Simulation summary

* tetragonal SnGe (space group I-4m2, #119): GGA-PBEsol density 7.046 g/cm^3, average nearest-neighbor distance 2.833 Å, average distance between Sn and its 6 nearest neighbours 2.897 Å, average distance between Ge and its 6 nearest neighbours 2.897 Å
* HgTe, (110) film, about 12 Å thick: HSE06@PBE ionization potential (IP) 5.17 eV
* orthorhombic Ti2ZrN3 (space group Immm, #71), (010) facet, 8.8 Å film: rev-vdW-DF2 (remark: doubtful: it includes the strain energy of another functional's geometry) surface formation energy 1.70 J m⁻²
* Ta2O5 (space group Cmmm), (010) surface, 19.4 Å film: GGA-PBE conduction band minimum below the vacuum level 4.46 eV; vs measured: Ta2O5 (phase not stated): electron affinity 3.2 eV
* rhombohedral sodium bismuth sulfide (space group R-3m, #166), (11-20) facet, 4.1 Å film: r²SCAN surface formation energy 0.30 J m⁻²
* orthorhombic chromium sulfide bromide (space group Pmmn, #59), free-standing 2D crystal, 1 layer: HSE ionization potential (IP) 7.01 eV
* cubic Ta4GeC3 (space group P-43m, #215), neutral vacancy on the C sublattice, 64-atom cell: r²SCAN density of states N(E) averaged over approximately EF ± 0.4 eV 0.427 states/eV per atom
* AgAl3 (space group C2/m), (100) surface, 14.3 Å film: EAM (force field) surface formation energy 0.96 J m⁻²
* rhombohedral TiZrCd2O6 (space group R3, #146): HSE (remark: doubtful: it includes the strain energy of another functional's geometry) mixing energy relative to CdZrO3 and CdTiO3 in the R32 structure -1.152 meV/atom
* rhombohedral Sn2SSe (space group R-3m, #166), (11-20) facet, 6.2 Å film: GGA-PBE work function φ 4.28 eV
* PdNiSi2 (space group Pmn21), (100) surface, 5.1 Å film: GGA-PBE work function φ 4.54 eV
* WMo (space group Imma), (001) surface, 8.9 Å film: LDA (VWN) (remark: doubtful: it includes the strain energy of another functional's geometry) surface formation energy 3.46 J m⁻²
* monoclinic TiZrSe4 (space group P2/m, #10), free-standing 2D crystal, 1 layer: PBE+D3(BJ) average nearest-neighbor distance 2.591 Å, height difference Δz between the highest and lowest atoms 3.213 Å, lattice parameter along the a axis 3.623 Å, unit cell dimension b 6.274 Å
* trigonal Cd2MgO3 (space group P3m1, #156), (11-20) facet, 3.4 Å film: GGA-PBEsol ionization potential (IP) 5.68 eV
* trigonal Al2Co (space group P-3m1, #164), (10-10) facet, 9.5 Å film: GGA-PBE density of states N(E) averaged over approximately EF ± 0.2 eV 0.727 states/eV per atom, spin polarization near the Fermi level -38.30 %, maximum local spin moment 1.477 Bohr magnetons
* cubic copper (space group Fm-3m, #225), substitutional Hf dopant, 1 in 27: revPBE density of states N(E) averaged over approximately EF ± 0.4 eV 0.339 states/eV per atom
* monoclinic GaAlSc4N6 (space group Cm, #8): SevenNet-l3i5 (machine-learned potential) (remark: doubtful) mixing energy relative to Sc2AlN3 and Sc2GaN3 in the Cmc21 structure 2.285 meV/atom
* hexagonal ZrSiC2 (space group P63mc, #186): PET-MAD-S 1.6 (machine-learned potential) heat of formation -0.05 eV atom⁻¹
* orthorhombic hafnium titanate (space group Pmc21, #26), (110) facet, 7.1 Å film: LDA conduction band minimum below the vacuum level 4.42 eV
* monoclinic Al4Ga4P5As3 (space group Cm, #8), Si dopant on a P site (site 2 of 5), 1 in 10: r²SCAN lattice parameter along the a axis 25.88 Å, unit cell dimension b 3.912 Å, lattice constant c 6.803 Å, doped-site bond distance d_avg, averaged over the 4 nearest neighbours 2.405 Å, per-atom volume change ΔV/V0 0.702 %
* orthorhombic HfTa2Si6 (space group C222, #21), (001) facet, 19.9 Å film: GGA-PBE (remark: doubtful: it includes the strain energy of another functional's geometry) surface formation energy 2.41 J m⁻²
* orthorhombic SnPbSTe (space group Pmmn, #59), (100) facet, 8.7 Å film: LDA calculated minimum vertical band gap 0.486 eV
* LaBO3, (010) film, about 8 Å thick, with Se for the outermost O: r²SCAN ionization potential (IP) 5.29 eV
* orthorhombic Al2In2P3As (space group Amm2, #38): LDA calculated widest DOS gap near the Fermi level EF 1.185 eV, calculated gap between the highest occupied and lowest unoccupied levels 1.185 eV